DFT results

| Compound | Space group | System | Functional | Remark | Result |
|---|---|---|---|---|---|
| OH/H-terminated Si(100)-(2×1) (one of each per dimer, all OH on the same side of the dimer row) | - | reaction O-H* + Ru(EtCp)2 → O-Ru(EtCp)* + EtCpH (Ru(EtCp)2 = bis(ethylcyclopentadienyl)ruthenium) at a full inhibitor layer of (dimethylamino)trimethylsilane (bound by SiMe3(NMe2) + H* → SiC3H9* + C2H7N; 3.4 per nm²), less one molecule per cell,, in-plane cell area 1.18 nm², pressure of the gas 10 Pa | transition-state theory on HSE06-D3(BJ)//r²SCAN+rVV10 | not checked against measurements; a higher saddle may lie on the way; a spectator ligand has slipped on or left its metal; an unconfirmed saddle; with estimated vibrations | log10 of the first-order rate constant for reaction of the adsorbed species, in s⁻¹, at 250 °C -29.0 |
| amorphous In-Ga oxide (In:Ga = 1:1) | - | In atom (bonded to 6 O; 2.76 Å from the defect) at interstitial H (charge +1; as a hydroxyl; nearest metals Ga at 2.4 Å, In at 2.7 Å, In at 2.8 Å, Ga at 3.1 Å and Ga at 3.3 Å) | DFT (r2SCAN) | not checked against measurements; a learned potential made the glass; without the cell's charged background, about 0.2 eV higher per unit of positive charge; with the core hole its sign may differ | In 1s BE shift (initial state only) vs. mean In BE of the defect-free film -0.24 eV; initial-state In 1s core-level binding energy shift relative to the same atom in the defect-free structure -0.08 eV |
| NbAl<sub>3</sub>(211) surface | I4/mmm | outer planes as cut: Al/Al/Al/Nb at depths of 0.0/0.4/0.8/1.3 Å, axes: 3.8 × 3.8 × 8.6 Å | r²SCAN+rVV10//rev-vdW-DF2 | not checked against measurements | surface energy σ (at mid-range chemical potentials) 2.10 J/m2 |
| InGaZnO<sub>4</sub> | P2/m | interstitial F neighboring a Si-on-Ga substitution, Ga and Zn ordered in rows, charge +1, spin 1/2, about C1 symmetry, nucleus: Zn with 5 O at 1.95 to 2.17 Å, 2.0 Å from the atom with the most spin | r²SCAN on HSE06 geometries | a lower, rearranged state exists; the isotropic part lacks core polarization | isotropic hyperfine coupling constant of ⁶⁷Zn -21.6 MHz; ⁶⁷Zn anisotropic hyperfine constant b (A∥ = a + 2b) 1.13 MHz |
| the aqueous oxidation of the Si-Ge bond of SiH2(OH)-Ge(GeH3)3 (a cluster model of SiGe) by HO2⁻ | - | 3 further explicit waters, etchant at 1 mol/L, multistep oxidation | ωB97M-V/C-PCM//B3LYP-D4 | this method missed its lab check; the change with temperature is unreliable; ωB97M-V's barriers for Ge and SiGe are far above those from measured etch rates | log10 of the Eyring rate constant per bond (s⁻¹) at 80 °C and 1 M etchant 8.5 |
| wurtzite AlN containing 25 at.% lutetium relative to total cations | - | zero external stress, random alloy modelled by one Al<sub>36</sub>Lu<sub>12</sub>N<sub>48</sub> SQS | hybrid DFT (HSE06) | not checked against measurements | cell parameter a 3.266 Å; lattice constant c 5.080 Å |
| a single Cl adatom on Cu(100) | - | - | transition-state theory on PBEsol with r²SCAN+rVV10's prefactor | the same calculation in r2SCAN+rVV10 missed its lab check on barriers; only a scale, as the barrier is under 3 kT | k<sub>hop</sub> per path along the easiest direction (T = 250 °C) 6.5e+10 s⁻¹; k<sub>hop</sub> per path along the easiest direction (T = 400 °C) 1.3e+11 s⁻¹ |
| reaction RuCl* → Ru* + Cl* on Ru/Si-terminated CsCl-type RuSi(110) | - | - | harmonic transition-state theory on optB88-vdW//rev-vdW-DF2 | the same calculation in rev-vdW-DF2 missed its lab check on barriers | log10 of the forward rate coefficient in s⁻¹ at 200 °C 3.4; log10 of the forward rate coefficient in s⁻¹ at 300 °C 5.0; log10 of the forward rate coefficient in s⁻¹ at 400 °C 6.1; 300 °C reverse rate constant per site at unit coverages, log10(k/s⁻¹) 12.2 |
| T-phase (P42/nmc) HfO<sub>2</sub> (110) film with 6 layers of metal ions and vacuum on both sides | - | indexing cell 3.6 Å × 3.6 Å × 5.2 Å, HF uptake of 1 per 26 Å² per side | PBEsol on r²SCAN+rVV10 geometries | not checked against measurements; it may have no barrier to the lower form; the bare film was held to its symmetry; only metastable | energy of adsorption on the initially bare film, per HF (negative when energetically favoured) -2.305 eV |
| interstitial Cl in amorphous In-Ga oxide (In:Ga = 1:2) | - | at a site where it rests at charge -1 as a chloride ion, with Cl bonded to In at 2.53 Å, In at 2.53 Å, In at 2.71 Å, Fermi level at the conduction band minimum, against ½Cl2 | DD-PBE0 | a learned potential made the glass; not checked against measurements; one site in one model; includes a lasting rearrangement of the glass | formation energy in charge state -1 -0.92 eV |
| the second intermediate in the aqueous cleavage of the B-O bond of B(OH)2-OSi(OH)3 (a cluster model of borosilicate glass) by water (helped by H3PO4) | - | 3 further explicit waters, etchant at 1 mol/L, associative path; at this point: adduct | B3LYP-D4/C-PCM | - | d(B–O) for the bond to the leaving group 1.603 Å |
| gaseous Ta(NEt)Cl2 | - | name: dichloro(ethylimido)tantalum | ωB97M-V//ωB97X-D3(BJ) | not checked against measurements | EA (adiabatic) 1.47 eV |
| the gas-phase abstraction MoCl4 + SiH3 → MoCl3 + SiH3Cl | - | - | PBE0-D3(BJ)//ωB97X-D3(BJ) | the same calculation in ωB97M-V missed its lab check on activation energies | enthalpy of activation at 298 K relative to the separated reactants on the quartet path -46.1 kJ mol⁻¹ |
| acetic acid/Ni(111) adsorption system with a clean substrate surface | - | molecular adsorption, coverage 1.20 nm⁻² | vdW-DF2 | - | d<sub>min</sub>(O_ads-Ni_surf) 2.10 Å |
| (101) face of alpha-cristobalite SiO<sub>2</sub> carrying 4.9 hydroxyls per square nanometre as single silanols | - | O atom (in C6H20HfLaN3O2; bonded to 2 H and La; donating an H bond to O) of the adsorbed product of the step La-O-H* + Hf(NMe2)4 → La-O-Hf(NMe2)3* + HNMe2 (earlier: LaCp3 binds at O-H and loses Cp as CpH, then H2O replaces the grafted group's Cp with OH, releasing CpH (twice)), at a coverage of 0.61/nm² | r²SCAN on r²SCAN+rVV10 geometries | the product may have lower forms | net Bader charge of the oxygen atom in the ground state -1.31 e |
| amorphous In-Zn oxide (In:Zn = 1:5) | - | Zn atom (bonded to 4 O at 1.93 to 2.05 Å) (the 2nd highest in coupling of 3 such), defect-free, quenched sample 2 | LAK on r²SCAN geometries | such values missed their lab check; a learned potential made the glass | nuclear quadrupole coupling constant C_Q of ⁶⁷Zn 19.9 MHz |
| Pt grown pseudomorphically on Pd(110) | - | - | r²SCAN+rVV10 | - | biaxial misfit strain relative to the film's own fcc (110) plane (tensile positive) -0.9 % |
| lone bismuth atom on a free-standing one-layer GaSe membrane with one missing Se atom in the top face | - | - | RPBE on r²SCAN+rVV10 geometries | the same calculation in r2SCAN+rVV10 missed its lab check; may not be converged | E<sub>b</sub> at the lowest-energy site, relative to the free atom (positive = bound) 1.81 eV; E<sub>TS</sub> (through-sheet penetration, free atom = 0) 1.17 eV; lowest-energy-site energy with respect to an adatom on the pristine monolayer -1.89 eV; energy of the penetration transition state referenced to the adatom on the pristine sheet 1.09 eV |
| the gas-phase reaction WCl5 + HOSiH2OSiH2OH → W(OSiH2OSiH2OH)Cl4 + HCl | - | path: proton relay through the neighboring OH; second reactant: a molecular model of a pair of neighbouring silanols; surface modeled: silica | ωB97M-V//ωB97X-D3(BJ) | not checked against measurements; the direct proton transfer may be lower; strong spin-orbit coupling is left out | enthalpy of activation at 298 K (doublet pathway, from separated reactants) -45.1 kJ mol⁻¹ |
| Cu2O | Pn-3m | Bi on Cu's site | DFT (r2SCAN) | - | Bader charge on Bi for defect charge state q = +2 1.00 e; Bader charge on Bi for defect charge state q = +1 0.79 e; Bader charge on Bi for defect charge state q = 0 0.55 e; Bader charge on Bi for defect charge state q = -1 0.28 e |
| gas-phase reaction [Pb(OiPr)2]2 → 2 Pb(OiPr)2 | - | - | a collision-limit estimate on PBE0-D3(BJ) | not checked against measurements | common logarithm of an upper bound on the high-pressure-limit rate constant in s⁻¹ at 200 °C 2.1; common logarithm of an upper bound on the high-pressure-limit rate constant in s⁻¹ at 300 °C 5.5; common logarithm of an upper bound on the high-pressure-limit rate constant in s⁻¹ at 400 °C 7.8 |
| TiI(ads) on TiN(100) with N/Ti termination | - | - | rev-vdW-DF2 | this method missed its lab check | E<sub>form</sub> (ref. Ti(s), HI(g), H<sub>2</sub>(g)) -0.63 eV |
| amorphous oxide of Ga and Zn in the atomic ratio 2:1 | - | Ga atom (bonded to 5 O; 3.55 Å from the defect) at interstitial H (charge -1; as a hydroxyl; nearest metals Zn at 2.4 Å, Zn at 2.5 Å, Zn at 2.6 Å, Zn at 2.8 Å and Ga at 2.8 Å) | LAK on r²SCAN geometries | such values missed their lab check; a learned potential made the glass; metals trap two of the electrons, and in HSE06 such forms are almost never as stable as charge +1; includes a lasting rearrangement of the glass | C_Q (e²qQ/h) of ⁷¹Ga -16.8 MHz |
| dissociative (e,2e) reaction of gas-phase MoH<sub>2</sub>F<sub>4</sub> leading to atomic F and rearranged MoH<sub>2</sub>F<sub>3</sub>⁺ | - | - | r²SCAN-D4//ωB97X-D3(BJ) | not checked against measurements | 0 K thermochemical threshold energy 12.79 eV |
| beryllium-doped ZnO, rocksalt phase, doping level 4.17% of cation sites | - | zero external stress, random alloy modelled by one Zn<sub>46</sub>Be<sub>2</sub>O<sub>48</sub> SQS | r²SCAN+rVV10 | - | mean net Bader charge of Zn 1.34 e; mean net Bader charge of Be 1.76 e; mean net Bader charge of O -1.35 e |
| [FeCl<sub>2</sub>(OH)(H<sub>2</sub>O)<sub>2</sub>] (solvent: water) | - | distorted trigonal bipyramidal, sextet | B3LYP-D4/C-PCM with no outer waters | - | distance from the most positive H to its bonded O atom 0.973 Å; ZPVE 166.8 kJ mol⁻¹; Fe coordination number 5 |
| amorphous oxide of Ga and Zn in the atomic ratio 1:1 | - | Zn atom (bonded to 4 O at 1.93 to 2.21 Å), quenched, defect-free, sample ID 1 | DFT (r2SCAN) | such values missed their lab check; a learned potential made the glass; the sign means little, as η is near 1 | nuclear quadrupole coupling constant C_Q of ⁶⁷Zn 29.1 MHz; EFG tensor asymmetry 0.90 |
| the gas-phase dissociative electron attachment e⁻ + Rh(C5Me5)(CO) → Rh(CO)⁻ + C5Me5 | - | - | r²SCAN-D4//ωB97X-D3(BJ) | not checked against measurements; a ground state's spin is unsure | 0 K thermochemical threshold energy 1.58 eV |
| ordered In<sub>0.125</sub>Al<sub>0.875</sub>N | Cm | Co-on-In substitution, alloy with an ordered atomic arrangement | r²SCAN with HSE06 band edges | this method missed its lab check on levels | ZPL for capture of a valence-band hole (initial charge state -1) 2.46 eV; Franck–Condon shift for hole capture at charge -1 0.52 eV; mean phonon energy E<sub>ph</sub> for capture of a hole by the -1 charge state 84 meV; lower-bound estimate of the Huang–Rhys parameter S for hole trapping in charge state -1 6.1; classical barrier for nonradiative hole capture in charge state -1 1.81 eV; free-to-bound emission linewidth at 300 K (hole capture in charge state -1) 0.51 eV |
| [TaO(OH)<sub>3</sub>(H<sub>2</sub>O)<sub>2</sub>](aq) + C<sub>3</sub>H<sub>7</sub>NO<sub>3</sub> ⇌ [Ta(C<sub>3</sub>H<sub>6</sub>NO<sub>3</sub>)(OH)<sub>4</sub>](aq) + 2 H<sub>2</sub>O | - | ligand, in any protonation state: L-serinate | PBE0-D3(BJ)/SMD//B3LYP-D4 with 12 explicit outer waters | not checked against measurements, and ωB97M-V/SMD's mean absolute error on binding constants is 1.8 log units | log K<sub>eq</sub> at 25 °C 2.0 |
| wurtzite-type AlN with La substituting 16.7% of the cations in c-axis-oriented columns | - | single-domain configuration, supercell of Al<sub>40</sub>La<sub>8</sub>N<sub>48</sub>, σ<sub>ij</sub> = 0 for all components | DFT (PBEsol) | not checked against measurements | stiffness coefficient C11 272 GPa; stiffness coefficient C12 129 GPa; stiffness coefficient C13 95 GPa; stiffness coefficient C33 340 GPa; stiffness coefficient C44 76 GPa |
| zinc-blende InAs | - | P-on-In substitution, [defect] = 1×10²⁰ cm⁻³, q = +2, ignoring scattering from mobile carriers | r²SCAN + T-matrix and Boltzmann transport | this method missed its lab check on dopants that give free carriers; the defect's scattering is probably a little low; the host's gap nearly or wholly closes in this functional | average inverse relaxation time for phonon-defect scattering at 0.5 THz 0.050 ns⁻¹; average inverse relaxation time for phonon-defect scattering at 1 THz 1.7 ns⁻¹; average inverse relaxation time for phonon-defect scattering at 1.5 THz 45 ns⁻¹; average inverse relaxation time for phonon-defect scattering at 2 THz 80 ns⁻¹ |